Hf3Si2S [Pmmn] by r²SCAN => incompressibility 151 GPa
TiReSi4 [P4/mmm], (101)-oriented surface by r²SCAN => work function φ 4.84 eV
ordered Sn0.5Si0.5O2 [Cmcm] by GGA-PBEsol => V/N 11.8 Å3/atom
RuO2 [I4/m] by r²SCAN => modulus of rigidity (G) 38 GPa, elastic modulus (E) 103 GPa
Ni2Pt [Cmcm] by r²SCAN => theoretical electronic band gap 0.00 eV
NaNb4C3S2 [P-3m1] by r²SCAN => total magnetic moment per atom 0.00 μ_B/atom
SrLaMnSbO6 [Pc] by r²SCAN+U => V/N 13.3 Å3/atom
Nb4CN4 [I4/m] by r²SCAN => formation energy -1.02 eV/atom
BaLa2W6Si6C3 [P4/mmm] by r²SCAN => incompressibility 156 GPa
CdIn2Se4 [P-42m] by r²SCAN+rVV10 => shallow-donor binding energy in the hydrogenic effective-mass approximation 20.3 meV, aB* of a hydrogen-like donor 34.3 angstrom, effective static dielectric constant seen by a point charge 10.3
ScSbSe3 [R3m] by a fit to the RPA's screening (on r²SCAN's bands) => reciprocal screening length 1.22 Å⁻¹
Ba2Mg14Pt8Cu21 [P-3m1] by r²SCAN => crystal density 7.93 g/cm3, signed distance to the hull of all other phases (positive above) 28 meV per atom, cohesive energy per atom 3.83 eV/atom, total DOS at the Fermi energy 0.33 per eV per atom